Simulation summary

BaLa₂O₄ [R-3m] was studied in r2SCAN+U, where its mass per unit volume equals 6.37 g/cm3 and its E_hull (compound itself excluded from the hull) equals 15 meV/atom.

A neutral Sr vacancy defect in Sr₁₅SiO₁₆ [R3m] (μ_Sr at the Sr-rich limit) was studied in DFT (r2SCAN), where its formation energy E_f equals 0.62 eV.

Within DFT (r2SCAN), LuYCl₆ [R-3] is found to have a net magnetic moment μ of 0.00 μB/atom.

Within DFT (r2SCAN), Zr₂Fe₃Ni [P6₃/mmc] is found to have an average energy of a set of vacancies of 2.41 eV.